DFT results

SevenNet-0 (machine-learned potential) predicts that tetragonal CaCu2Sn2 in P4/nmm, No. 129 has an E − E(C2/m) of 24.31 meV per atom.
LDA gives orthorhombic Ti5Ir in Cmmm, No. 65 (remark: doubtful: it includes the strain energy of another functional's geometry) an E − E(C2/m) of -6.60 meV per atom.
RPA@r2SCAN predicts that β-oxygen (O) (remark: doubtful: it includes the strain energy of another functional's geometry) has an E − E(C2/m) of 2.45 meV per atom.
HSE06 predicts that wurtzite InSb in P63mc (remark: doubtful: it includes the strain energy of another functional's geometry) has an E − E(C2/m) of -326.1 meV per atom.
LDA gives monoclinic Cu2Te in P2_1/c, No. 14 an E − E(C2/m) of 61.05 meV per atom.
RPA@r2SCAN gives cubic PdSi2 in Fm-3m, No. 225 an E − E(C2/m) of 2.68 meV per atom.
MACE-MPA-0 (machine-learned potential) predicts that cubic BaBiO3 in Fm-3m, No. 225 has an E − E(C2/m) of 20.88 meV per atom.
MS-B86bl predicts that CuAsSe4 in C2/c (remark: doubtful: it includes the strain energy of another functional's geometry) has an E − E(C2/m) of -23.38 meV per atom.